DFT results

When Zn4PdNi3As4 in #215 is calculated with DFT-PBEsol, the density of states within about 0.4 eV of the Fermi level is 0.351 states/eV per atom, the shear modulus (Hill average) is 30.54 GPa, the Young's modulus (Hill average) is 84.72 GPa, the highest zone-centre vibration of the computed cell is 237.7 cm⁻¹, the energy of mixing from NiZnAs and PdZnAs in the F-43m structure is 0.480 meV/atom and the Poisson's ratio (Hill average) is 0.387.
We ran DFT-PBEsol on ZnCdMg6Se8 in #123 (on the lattice of Mg6CdZnS8) (remark: doubtful) and found that its density of states within about 0.4 eV of the Fermi level is 0.083 states/eV per atom.
We ran r²SCAN+SOC on Cd3Au3Ag2 in C2/m and found that its density of states within about 0.4 eV of the Fermi level is 0.272 states/eV per atom.
We ran AM05 on HfZr3V4Sn4 in Amm2 and found that its density of states within about 0.4 eV of the Fermi level is 0.748 states/eV per atom.